Calculated properties

With HISS, we obtain for an As vacancy near the interface of pseudomorphic Al0.25Ga0.75As on GaAs(001) (9.2 Å into the GaAs from interface 1, at a site bonded to 4 Ga) (remark: one site in one model; shallow levels aren't counted; the defect moves or rebonds away from this site) an equilibrium trap charge state with the Fermi level at Ev of GaAs of 3 e and a favored charge state under n-type-limit conditions, EF = EC of GaAs of -3 e.

Calculations on a bilayer of PtSSe (Se-Pt-S from the bottom) on GaS midway between AbbA BaC and AbbA CbA stacking (sites lettered from the bottom, anions in capitals, strained to a common lattice) with rev-vdW-DF2 (remark: not checked against measurements; sensitive to the choice of valence shells) yield a relative energy ΔE referenced to AbbA BaC stacking of 14.02 meV per unit cell and a d_int (distance between the layers' facing atomic planes) of 3.246 Å.

With PBE0-D3(BJ)//ωB97X-D3(BJ), we obtain for the gas-phase dissociation SnMe3(NiPr2) → SnMe3 + NiPr2 (remark: not checked against measurements) a BDE(0 K) of 2.52 eV.

With r2SCAN+rVV10, we obtain for a shorted metal/Ga0.67Sc0.33N/metal structure ((0001)-oriented wurtzite film, Hf(0001) electrodes) (8 cation planes thick, ordered alloy with zigzag chains of the rarer cation, hcp Hf strained to fit the film, single domain, planes counted from the interface that the polarization points away from) (remark: not checked against measurements; an interface reacted) a local cation–anion polar displacement normal to the interface at cation plane 1 of 2.85 Å, a local cation–anion polar displacement normal to the interface at cation plane 2 of 0.62 Å, a local cation–anion polar displacement normal to the interface at cation plane 3 of 0.57 Å, a local cation–anion polar displacement normal to the interface at cation plane 4 of 0.58 Å, a local cation–anion polar displacement normal to the interface at cation plane 5 of 0.59 Å and a local cation–anion polar displacement normal to the interface at cation plane 6 of 0.62 Å.

With ωB97X-D3(BJ), we obtain for the activated complex in the gas-phase protolytic reaction between Zr(OH)3Cl and H2O that yields Zr(OH)4 and HCl (singlet path) a forming H–Cl bond length of 1.40 Å and a MBO of the forming H–Cl bond of 0.72.

With PBEsol ΔSCF on r2SCAN+rVV10 geometries, we obtain for a C atom (bonded to 3 H and Si; C-Si 1.87 Å) of intact adsorbed SiMe3(NMe2) on adsorbate-free Si(111) (2×2) surface with adatoms and rest atoms (coverage 0.65 per nm²) (remark: its lab check passed, but had no case like this; the real surface's full reconstruction is left out) a C 1s binding energy (referenced to the vacuum level of the adsorbate-free surface, calibrated to one measured line) of 290.56 eV.

Calculations on CH2 on Ru(0001) precovered with C6H10 (2,3-dimethylbutadiene) at 1.3 per nm² (1.59 nm² cell, dmbd: 2,3-dimethylbutadiene) with RPBE//rev-vdW-DF2 (remark: the same calculation in rev-vdW-DF2 missed its lab check on clean surfaces) yield an E_f (vs. CH4(g), H2(g)) of 0.96 eV.

With harmonic transition-state theory on optB88-vdW//rev-vdW-DF2, we obtain for SiH2I2* → SiHI2* + H* on the Ni-terminated δ-Ni2Si(100) surface (b < a < c setting) with 5.7 Cl/nm² preadsorbed (1.05 nm² cell) (remark: the same calculation in rev-vdW-DF2 missed its lab check on clean surfaces' barriers; an adsorbed state may be short-lived; it may split as it lands) a log10 k_fwd (s⁻¹) at 200 °C of 9.8, a log10 k_fwd (s⁻¹) at 300 °C of 10.3 and a log10 k_fwd (s⁻¹) at 400 °C of 10.6.

Calculations on an O atom (neighbours Ga at 1.82 Å (which has 4 O), Ga at 1.86 Å (4 O), Zn at 1.98 Å (5 O); 3.28 Å from the defect) at an O vacancy (charge 0; the missing O was bonded to 2 In and 2 Zn; nearest metals In at 1.4 Å, Zn at 2.0 Å, Zn at 2.0 Å, Zn at 3.3 Å and Ga at 3.3 Å) in amorphous InGaZnO4 (cooled at 270 K/ps) (1 eV broadening, energy scale calibrated to ZnO's measured peak) with r2SCAN with half a core hole (remark: not checked against measurements; a learned potential made the glass; the structure isn't a minimum in HSE06; includes a lasting rearrangement of the glass) yield an O K-edge XANES peak height (absolute cross section, peak 1 of 3) of 1.16 Mb, an O K-edge XAS peak cross-section (peak 2 of 3) of 0.46 Mb and an O K-edge XANES intensity at the top of peak 3 of 3 (as a cross section) of 0.45 Mb.

Calculations on the magnesium–arsenic complex (MgGa–AsN) in wurtzite GaN (P6_3mc) (charge 0, spin 1/2, about C3v symmetry, nucleus: Mg with 4 N at 1.99 to 2.46 Å and 1 As at 2.52 Å, part of the defect, 2.52 Å from the atom with the most spin) with PBEsol on HSE06 geometries yield a ²⁵Mg quadrupolar coupling constant CQ of 19.6 MHz and a N↑ − N↓ in the atom's Voronoi cell of 0.049 electrons.

With r2SCAN meta-GGA, we obtain for cleavage fracture on (0001) planes in MoSi2 (P6_222) (C40 structure, cut between atomic planes 2.19 Å apart, with Mo and Si outermost on both sides) (remark: treated as a metal, though r2SCAN gives it a small gap) an areal density of broken bonds of 33.0 per nm² and a constrained (uniaxial-strain) modulus M normal to the plane of 448 GPa.

With HISS, we obtain for a V_N–O complex near the Si3N4/polar Al0.25Ga0.75N interface (1.4 Å into the Al0.25Ga0.75N from interface 1, the metal face, (0001), of Al0.25Ga0.75N against Si3N4) (remark: one site in one model; not checked against measurements) a passivation reaction energy relative to O2 molecules, with the Fermi level at Al0.25Ga0.75N midgap (negative if exothermic) of -5.53 eV and a passivation reaction energy (negative if exothermic) from H2O, releasing H2 (Fermi level at mid-gap of Al0.25Ga0.75N) of -2.77 eV.

Calculations on gaseous SiF(OMe) (name: fluoro(methoxo)silicon) with G0W0@ωB97X-D3(BJ)//ωB97X-D3(BJ) yield a BE of occupied level 7 (levels counted from the highest, degeneracies grouped) of 16.4 eV, a BE of occupied level 8 (levels counted from the highest, degeneracies grouped) of 17.1 eV and a BE of occupied level 9 (levels counted from the highest, degeneracies grouped) of 18.5 eV.

Calculations on substitutional Mg on the Co site at the coincidence-site-lattice interface between Si-terminated CoSi2(111) and bilayer graphene (one solute atom per 1.10 nm², matched at 3:7 surface cells, rotated by 10.9°, graphene strained by 0.1% and 0.1%) with r2SCAN+rVV10 (remark: the same calculation in r2SCAN missed its lab check; an idealized interface, with no sites tried inside the graphene) yield a Rice-Wang ΔW_sep per solute, solute retained on the cleaved CoSi2 surface (< 0 embrittling) of 0.21 eV and a segregation-induced change in W_sep per unit area (solute staying on the CoSi2 fracture surface) of 0.03 J/m2.

With RPBE//rev-vdW-DF2, we obtain for the transfer of one chlorine atom from SiHCl3* to the surface, leaving SiHCl2*, on Ni/Si-terminated NiSi(111) at an initial coverage of 7.8 Ni* per nm² (1.16 nm² cell) (remark: an adsorbed state may be short-lived; it may split as it lands; only an estimate, as no saddle converged) an activation energy from the adsorbed reactant of 0.23 eV.

Calculations on tin on the hafnium site (SnHf) in HfSiO4 (I4_1/amd) (net spin 0 μB at charge 0 and 1 μB at charge -1) with r2SCAN meta-GGA (remark: one charge is never the lowest (negative U)) yield a mass-weighted structural difference ΔQ = (Σ mi ΔR_i²)^½ between charge states 0 and -1 of 1.97 amu^½ Å and a largest shift in atomic position between the relaxed 0 and -1 charge states of 0.12 Å.

Calculations on wurtzite AlN co-doped with Ca (8.33% of cation sites) and Zr (8.33% of cation sites) ((0001) film at -2% biaxial strain, one quasi-random Al40Ca4Zr4N48 cell, uniform polarization reversal through the layered hexagonal structure) with r2SCAN meta-GGA (remark: the same calculation in r2SCAN+rVV10 missed its lab check; real films switch at far lower fields) yield an intrinsic coercive field from the maximum slope of the switching path, forward of 41.1 MV/cm and an intrinsic coercive field for backward switching, from the steepest slope of the energy path of 39.2 MV/cm.

With r2SCAN meta-GGA, we obtain for a Ga atom (bonded to 4 O; 2.71 Å from the defect) at an O vacancy holding two H (charge +2; as one H on metal and a hydroxyl; the missing O was bonded to 2 In and 2 Zn; nearest metals Zn at 1.9 Å, In at 2.2 Å, In at 2.5 Å, Zn at 2.6 Å and Ga at 3.3 Å) in amorphous InGaZnO_x (In/Ga/Zn molar ratio 1/1/2) (remark: such values missed their lab check; a learned potential made the glass; the sign means little, as η is near 1) a gallium-71 quadrupolar coupling C_Q of 14.7 MHz and an EFG tensor asymmetry of 0.95.

Calculations on Bi migration by the vacancy mechanism in TiN (Fm-3m) (on N's site, paired with a vacancy of N) with RPBE on r2SCAN geometries (remark: not checked against measurements) yield a vacancy–solute binding energy, positive for attraction of 0.28 eV.

With r2SCAN + defect scattering theory, we obtain for interstitial B next to a vacancy of Ti in TiSi (Pnma) (remark: not checked against measurements; only the initial slope, as a whole at.% may add far less; only metastable, as the same atoms are lower as a pair) a direction-averaged residual resistivity per atomic percent in the dilute limit of 58.2 μΩ cm per at.%, a dρ_0,a/dc (c → 0) of 62.7 μΩ cm per at.%, a Δρ0,b/c in the dilute limit of 56.3 μΩ cm per at.% and an out-of-plane (c-axis) residual resistivity per at.%, dilute limit of 55.7 μΩ cm per at.%.

With RPBE on r2SCAN+rVV10 geometries, we obtain for a shorted capacitor of polar (Pca21) Hf0.5Zr0.5O2 (001) between Ti-ended TiN(111) electrodes (8 cation planes thick, ordered alloy, rock-salt TiN strained to fit the film, abrupt single-domain model, polarization counted from cubic fluorite, with 1/2 O added and 1/2 H added for each outermost cation at its top interface, polarized away from the top interface) (remark: not checked against measurements; the film became distorted at an interface; the reference film became distorted at an interface; includes any change in the interface's reconstruction) an interfacial OH formation energy relative to the stoichiometric interface, with O2 and H2 at 0 K and no corrections of -4.78 eV per OH added.

With harmonic transition-state theory on RPBE//rev-vdW-DF2, we obtain for the surface reaction Si3H8_ad → SiH3SiHSiH3_ad + H_ad on Si-terminated WSi2(112) (tetragonal phase) in the presence of 12.9 coadsorbed O per nm² (1.24 nm² cell) (remark: the surface itself rearranges; it may split as it lands; may include a further rebuilding of the surface; the reactant is unbound in this method, so this means little) a log10 k_fwd (s⁻¹) at 200 °C of -3.4, a log10 k_fwd (s⁻¹) at 300 °C of -0.7 and a log10 k_fwd (s⁻¹) at 400 °C of 1.1.

Calculations on the reaction Sn(SCH3)2* + 2 F* → Sn vacancy + SnF2(SCH3)2(g) at a top Sn atom (originally bonded to 6 F) on (001) SnF4 surface (1.65 nm² cell) with HSE06-D3(BJ)//r2SCAN+rVV10 (remark: not checked against measurements; a state may be metastable) yield an energy to desorb the etch product of 3.81 eV.

Calculations on a C atom (in C8H25HfN4; bonded to 3 H and N; C-N 1.45 Å; one of 4 alike) of reacted Hf(NMe2)4 (turned into C8H26HfN4O (with H2O from the slab, on Ge and O)) on (OH + H)/Ge(100)-(2×1) (one pair per dimer, all OH on one side of the row) (coverage 0.78 per nm²) with PBEsol ΔSCF on r2SCAN+rVV10 geometries (remark: its lab check passed, but had no case like this; other products may be lower) yield a C 1s binding energy (referenced to the vacuum level of the adsorbate-free surface, calibrated to one measured line) of 289.75 eV.

Calculations on the band of the antisymmetric deformation of CH3 bonded to N (mixed with the umbrella of CH3 bonded to N; 15 modes per cell) at the reacting site after the step Hf(NMe2)4 → Hf(NMe2)3* + NMe2* on Al(111) with no preadsorbed species (1.1 nm² cell) with r2SCAN+rVV10 (remark: such values missed their lab check in r2SCAN+rVV10; the product may have lower forms) yield a lowest harmonic frequency in the band of 1433 cm^-1 and a harmonic wavenumber of the highest mode in the band of 1505 cm^-1.

With r2SCAN ΔSCF on r2SCAN+rVV10 geometries, we obtain for a C atom (in C2H6Ga; bonded to 3 H and Ga; C-Ga 1.97 Å) of the adsorbed product of the step O-H* + GaMe3 → O-GaMe2* + CH4 on bixbyite (Ia-3) In2O3 with a hydroxylated (111) face carrying bridging OH at an areal density of 3.4 nm⁻² (coverage 0.56 per nm²) (remark: not checked against measurements; the product may have lower forms) a C 1s binding energy shift with respect to C bound to 3 H and one Ga in gaseous trimethylgallium of -1.33 eV, an initial-state C 1s core-level binding-energy shift (reference: C bonded to 3 H and Ga in gaseous GaMe3) of -0.28 eV and a ΔEFS for C 1s relative to C bonded to 3 H and Ga in gaseous GaMe3 of -1.05 eV.

With r2SCAN + transition-state theory, we obtain for interstitial H in a non-crystalline In-Hf-Zn mixed oxide (In:Hf:Zn = 3:1:2 by moles of metal) (145-atom sample no. 5) (remark: a learned potential made the glass; not checked against measurements) a proton/deuteron diffusivity ratio (100 °C) of 2.1, a proton/deuteron diffusivity ratio (200 °C) of 1.8, a proton/deuteron diffusivity ratio (300 °C) of 1.7 and a proton/deuteron diffusivity ratio (400 °C) of 1.6.

Calculations on rhenium on the bismuth site (ReBi) in rhombohedral Bi2Se3 (R-3m) (with the pure elements as reservoirs) with r2SCAN+rVV10 with HSE06 band edges (remark: not checked against measurements) yield a formation energy with the Fermi level at midgap of 1.67 eV and a ground-state defect charge for EF − EV = Eg/2 of 1 e.

Calculations on one impact of a neutral 50 eV Ar atom on β-Si3N4(0001) terminated by 6.0 NH2 and 6.0 NH per nm², dosed with 5.3 HCl per nm² (incident along the normal, aimed at a point 0.1 Å from the highest Si atom, on a line that passes 1.22 Å from H 4.1 Å above the top and 0.33 Å from H 3.1 Å above the top, slab at 0 K) with r2SCAN molecular dynamics (remark: not checked against measurements; one trajectory, not a mean) yield an exit angle of the NH3 (from the loose NH4) ejected from the front (from the normal) of 8 degrees.

With PBEsol ΔSCF on r2SCAN geometries, we obtain for a Zr atom (bonded to 7 O at 2.05 to 2.34 Å; 3.5 Å from the defect's centre; 3.2 Å into the monoclinic ZrO2(010) from the electrode's outer plane) at Y on Zr's site (2.9 Å into the monoclinic ZrO2(010) from the electrode's outer plane) in a stack of metal-insulator-metal stack of monoclinic (010) ZrO2 with (001) TiN electrodes and an additional oxygen dose of 5.5 × 10¹⁴ atoms/cm² (remark: atoms' shifts narrowly missed their lab check; one small model of the interface; a final state screened by an electron from the metal, up to 1 eV under the poorly screened one; the shift's zero is unsure by a few tenths of an eV) a Zr 3d core-level shift relative to the mean binding energy 3 to 5.5 Å from the metal in defect-free monoclinic ZrO2(010) of 0.04 eV, a Zr 3d initial-state BE shift relative to the average for atoms between 3 and 5.5 Å from the metal in pristine monoclinic ZrO2(010) of 0.19 eV and a total minus initial-state Zr 3d binding-energy shift, both referenced to the average 3–5.5 Å from the metal in monoclinic ZrO2(010) without the defect of -0.15 eV.

With ωB97M-V/SMD//B3LYP-D4, we obtain for the intermediate state in Si-O bond cleavage by HF2⁻(aq) in SiO2 represented by the cluster Si(OH)2F-OSiH3 (no further explicit waters, etchant at 1 mol/L, associative path; at this point: adduct) a Wiberg bond index of the Si–O bond to the leaving group of 0.67, an IAO atomic charge at the Si centre of 1.96 e and an IAO charge on the leaving O of -1.03 e.

Calculations on a Zn atom (neighbours O at 2.00, 2.00, 2.03 and 2.08 Å; nearest metal Zn at 2.91 Å; 3.36 Å from the defect) at an O vacancy holding one H (charge 0; as H on metal; the missing O was bonded to 2 Ga and 1 Zn; nearest metals Ga at 1.7 Å, Zn at 2.0 Å, Ga at 2.9 Å, Zn at 3.0 Å and Zn at 3.3 Å) in amorphous oxide of Ga and Zn in the atomic ratio 1:5 with LAK on r2SCAN geometries (remark: not checked against measurements; a learned potential made the glass; it may ionize in a larger cell; the isotropic part lacks core polarization; this form is never the stable one in HSE06) yield an A_iso(⁶⁷Zn) of 34.3 MHz, a principal ⁶⁷Zn HFCC (smallest in magnitude) of 30.1 MHz, a principal ⁶⁷Zn hyperfine coupling constant of intermediate magnitude of 33.9 MHz and a largest-magnitude principal component of the zinc-67 hyperfine interaction of 39.0 MHz.